MS-PBEl predicts that a (1 0 0)-oriented Pd2Si2Y surface in No. 139 (thickness t = 8.2 Å) has an electron work function of 4.19 eV. HISS gives a (1 0 1)-oriented La3Zn2 surface in No. 139 (thickness t = 11.0 Å) an electron work function of 3.10 eV. HSE06 predicts that a (0 1 0)-oriented La6NO5 surface in No. 12 (thickness t = 5.4 Å) has an electron work function of 2.60 eV. HSE06 predicts that a (1 0 0)-oriented LaMg2Pt2 surface in No. 139 (thickness t = 6.1 Å) (remark: doubtful) has an electron work function of 3.52 eV. HSEsol gives a (1 0 1)-oriented Sn2V surface in No. 140 (thickness t = 8.3 Å) an electron work function of 4.34 eV. PBEsol predicts that a film with its surfaces parallel to the (100) planes of Au2Cu8Si (film thickness ~13 Å, plane indexed on the ordered lattice, Ag replacing the outermost Au atoms) has an electron work function of 4.28 eV. rVV10 gives a (1 1 0)-oriented NbSc2Zn surface in No. 123 (thickness t = 6.5 Å) an electron work function of 3.79 eV. r²SCAN+rVV10 predicts that a (0 1 0)-oriented Al4CuNi2 surface in No. 38 (thickness t = 6.9 Å) has an electron work function of 4.21 eV.